Computed values

Formula	Symmetry	Case	Theory	Remark	Result
monoclinic AlWO4	C2/m	Pt dopant on an Al site (Pt_Al), 1 in 8	PBEsol	doubtful	net spin moment of the cell 0.332 μB; largest spin moment on one atom 0.071 μB
monoclinic Zn5CdS4Se2	Pm	Bi dopant on a Se site (Bi_Se) (site 1 of 2), 1 in 4	PBEsol	doubtful	net spin moment of the cell 0.107 μB; largest spin moment on one atom 0.025 μB
orthorhombic Mn3Rb2Se4	Ibam	neutral Mn-on-Rb antisite (Mn_Rb), 36-atom cell	r2SCAN	not the ground state	net spin moment of the cell 64 μB; largest spin moment on one atom 4.482 μB
CrVO4-type PVO4	-	neutral P vacancy (Vac_P), 36-atom cell	r2SCAN	not the ground state	net spin moment of the cell 7 μB; largest spin moment on one atom 1.307 μB
β-PbO2	P42/mnm	Mg dopant on a Pb site (Mg_Pb), 12.5% Mg	r2SCAN	-	net spin moment of the cell 2.001 μB; largest spin moment on one atom 0.289 μB
monoclinic V2Ba2O7	C2/m	K dopant on a Ba site (K_Ba), 1 in 6	OFR2	-	net spin moment of the cell 1 μB; largest spin moment on one atom 0.087 μB
orthorhombic FeLiCsS2	Cmme	As dopant on a S site (As_S), 1 in 12	r2SCAN	-	net spin moment of the cell 23 μB; largest spin moment on one atom 3.396 μB
Co3Te4	R-3m	neutral Te vacancy (site 2 of 2), 28-atom cell	HSE06	-	net spin moment of the cell 15.19 μB; largest spin moment on one atom 2.150 μB
YGaAl2N4	Pm	Zn substituting for Ga, 1 in 4	PBEsol	-	net spin moment of the cell 1 μB; largest spin moment on one atom 0.175 μB
trigonal W2NaRb3O8	P-3m1	Ta dopant on a W site (Ta_W), 1 in 6	vdW-DF-cx	-	net spin moment of the cell 1 μB; largest spin moment on one atom 0.390 μB
LiNbO3-type ZnGeO3	-	Rh dopant on a Ge site (Rh_Ge), 1 in 8	PBEsol	-	net spin moment of the cell 1 μB; largest spin moment on one atom 0.484 μB
MoOCl4	I4	V substituting for Mo, 1 in 4	PBEsol	-	net spin moment of the cell 1 μB; largest spin moment on one atom 0.484 μB
CuAu-ordered CuInS2	P-4m2	Ir substituting for In, 1 in 8	optB88-vdW	doubtful: the moment doesn't fit the electron count, so bands are partly filled on this k-mesh	net spin moment of the cell 0.646 μB; largest spin moment on one atom 0.319 μB
cubic SrPo	Fm-3m	As dopant on a Po site (As_Po), 1 in 16	r2SCAN+D3(BJ)-ATM	doubtful	net spin moment of the cell 0.250 μB; largest spin moment on one atom 0.144 μB
wurtzite-derived Mg2PN3	-	Y dopant on a Mg site (Y_Mg), 1 in 16	r2SCAN+D3(BJ)-ATM	-	net spin moment of the cell 1 μB
monoclinic Al5GaAs3Sb3	Pm	neutral As vacancy (V_As) (site 2 of 3), 24-atom cell	PBEsol	doubtful: the moment doesn't fit the electron count, so bands are partly filled on this k-mesh	net spin moment of the cell 0.861 μB; largest spin moment on one atom 0.085 μB
tetragonal ordered Sn0.0625Ge0.125Si0.8125	P-42m	In dopant on a Ge site (In_Ge) (site 1 of 2), 1 in 4	HSE06	doubtful	net spin moment of the cell 0.999 μB
CaSnP2O8	C2/m	Si substituting for P, 1 in 6	r2SCAN+D3(BJ)-ATM	-	net spin moment of the cell 1 μB; largest spin moment on one atom 0.632 μB
α-SrSiO3	C2/c	Br substituting for O (site 4 of 5), 1 in 18	TASK	-	net spin moment of the cell 0.995 μB; largest spin moment on one atom 0.302 μB
ZrNbNO3	P21	In substituting for Zr, 1 in 4	PBEsol	-	net spin moment of the cell 1 μB; largest spin moment on one atom 0.507 μB
cubic CuBC4N4	P-43m	Hg dopant on a B site (Hg_B), 1 in 4	PBEsol	-	net spin moment of the cell 1 μB; largest spin moment on one atom 0.186 μB
monoclinic Al4Ga3BN8	Cm	Sn dopant on a Ga site (Sn_Ga) (site 2 of 2), 1 in 12	PBEsol	-	net spin moment of the cell 0.926 μB; largest spin moment on one atom 0.106 μB
monoclinic MoCaO4	C2/m	Lu dopant on a Ca site (Lu_Ca) (site 1 of 2), 1 in 4	PBEsol	-	net spin moment of the cell 0.929 μB; largest spin moment on one atom 0.165 μB
trigonal Bi2SrO6	P-31m	Ru dopant on a Bi site (Ru_Bi), 1 in 6	AM05	-	net spin moment of the cell 3.001 μB; largest spin moment on one atom 1.616 μB
orthorhombic GaAgS2	-	Sb dopant on a S site (Sb_S) (site 2 of 2), 1 in 16	r2SCAN	-	net spin moment of the cell 1 μB; largest spin moment on one atom 0.258 μB
monoclinic TcKCl3	Cc	S dopant on a Cl site (S_Cl) (site 1 of 6), 1 in 24	r2SCAN	-	net spin moment of the cell 1 μB; largest spin moment on one atom 0.431 μB
monoclinic Co3Se4O10Cl2	C2/m	Ga dopant on a Co site (Ga_Co) (site 1 of 2), 1 in 6	vdW-DF2	doubtful: the cells may be in different spin or electronic states, so their differences needn't come from the stated change	net spin moment of the cell 14 μB
monoclinic Ag3ScAs2O8	C2/m	N dopant on an O site (N_O) (site 1 of 3), 1 in 16	LDA	-	net spin moment of the cell 1 μB; largest spin moment on one atom 0.790 μB
B3 LiCl	-	neutral Cl vacancy (V_Cl), 54-atom cell	PBEsol	-	net spin moment of the cell 1 μB; largest spin moment on one atom 0.038 μB
Sr2GeO4	P21/c	Fe substituting for Ge, 1 in 4	PBEsol	-	net spin moment of the cell 3.999 μB; largest spin moment on one atom 2.888 μB
La2FeAlO6	C2/m	Ge substituting for Al, 1 in 4	r2SCAN	not the ground state	net spin moment of the cell 19 μB; largest spin moment on one atom 3.955 μB
ferroelectric TaLiO3	R3c	Fe dopant on a Li site (Fe_Li), 1 in 8	TM	-	net spin moment of the cell 3 μB; largest spin moment on one atom 3.185 μB